First-principles data

Cl at the Σ11 (332)[1-10] symmetric tilt grain boundary in bcc Mo, most stable site, one solute atom per 0.93 nm²
functional: r²SCAN
r<sub>min</sub>(Cl–Mo) measured from the solute: 2.28 Å
Bader charge of the chlorine solute: -0.94 e
Cl solute Voronoi volume: 13.4 Å3

Cl at the coincidence interface of Mo(110) with β-Si3N4(0001), most stable site, one solute atom per 1.05 nm², matched at 15:2 surface cells, rotated by 19.5°, Si3N4 strained by 3.6% and 1.5%
functional: r²SCAN
remark: an idealized interface, with no sites tried inside the Si3N4
r<sub>min</sub>(Cl–Mo) measured from the solute: 2.44 Å
r<sub>min</sub>(Cl–N) measured from the solute: 3.02 Å
Bader charge of the chlorine solute: -0.68 e
Cl solute Voronoi volume: 17.9 Å3